Computed values

In2Al3Ga3P6Sb2 (space group Cm, no. 8)
functional: DFT (r2SCAN)
mass density: 4.145 g/cm³
average nearest-neighbor distance: 2.430 Å
lattice parameter along the a axis: 27.68 Å
unit-cell edge length b: 4.053 Å
c-axis lattice parameter: 7.008 Å
conventional-cell β: 104.7 degrees

Na5AuBr4 (space group C2/m, no. 12)
functional: hybrid DFT (HSE06)
mass density: 3.863 g/cm³
average nearest-neighbor distance: 2.982 Å
lattice parameter along the a axis: 14.16 Å
unit-cell edge length b: 4.219 Å
c-axis lattice parameter: 10.45 Å
conventional-cell β: 119.6 degrees

LuLi5 (space group C2/m, no. 12)
functional: DFT (r2SCAN)
mass density: 2.639 g/cm³
average nearest-neighbor distance: 2.973 Å
lattice parameter along the a axis: 11.48 Å
unit-cell edge length b: 3.287 Å
c-axis lattice parameter: 7.366 Å
conventional-cell β: 108.3 degrees

IrNiRu2Cu2 (space group C2/m, no. 12)
functional: DFT (PBEsol)
mass density: 12.84 g/cm³
average nearest-neighbor distance: 2.568 Å
lattice parameter along the a axis: 9.103 Å
unit-cell edge length b: 5.178 Å
c-axis lattice parameter: 6.368 Å
conventional-cell β: 90.56 degrees